crystal	case	theory	remark	adsorption energy penalty vs. the clean surface (positive = weaker binding) [eV]
NH3 on MeCp-covered Ir(211) (MeCp coverage 1.6 nm⁻²)	A = 1.82 nm²	RPBE//rev-vdW-DF2	the same calculation in rev-vdW-DF2 missed its lab check on clean surfaces; the clean surface's cell may differ in width	0.35
(CH3)3CN-precovered Mo(321) (3.0 (CH3)3CN per nm²) with adsorbed NH2	A = 1.67 nm²	RPBE//rev-vdW-DF2	the same calculation in rev-vdW-DF2 missed its lab check on clean surfaces; the layer has a lower arrangement that the search missed; the search may have missed a lower arrangement of the layer; the clean surface's cell may differ in width	0.38
adsorbed CH3OH on Ru(0001) bearing 2.9 preadsorbed trimethylenemethane (tmm) units per nm²	1.02 nm² cell, tmm: trimethylenemethane	rev-vdW-DF2	this method missed its lab check on clean surfaces; it binds differently on the clean surface	0.50
PF3-precovered Rh(111) (3.0 PF3 per nm²) with adsorbed HCO	A = 1.01 nm²	r2SCAN+rVV10//rev-vdW-DF2	the same calculation in rev-vdW-DF2 missed its lab check on clean surfaces; an adsorbed state may be short-lived; the slab's lower magnetic state isn't used	-0.03
adsorbed SiH2I2 on CoSi(100) (mixed Co/Si termination, I precoverage 5.1 nm⁻²)	A = 1.17 nm²	r2SCAN+rVV10//rev-vdW-DF2	the same calculation in rev-vdW-DF2 missed its lab check on clean surfaces; it may split as it lands; an adsorbate has partly split; an adsorbed state may be short-lived; the search may have missed a lower arrangement of the layer; the slab's lower magnetic state isn't used; it binds differently on the clean surface	2.31
Sc(N(CH3)2)3 adsorbed on Al/Sc-terminated Al3Sc(111) precovered with 5.4 C2H5 per nm²	A = 2.03 nm²	optB88-vdW//rev-vdW-DF2	the same calculation in rev-vdW-DF2 missed its lab check on clean surfaces; it binds differently on the clean surface	1.73
adsorbed Si2H6 on dmap-precovered (1.9 nm⁻²) Ni/Si-terminated NiSi(111)	1.54 nm² cell, dmap: 1-dimethylamino-2-propoxide	rev-vdW-DF2	this method missed its lab check on clean surfaces; an adsorbed state may be short-lived; the layer has a lower arrangement that the search missed; the clean surface's cell may differ in width	0.01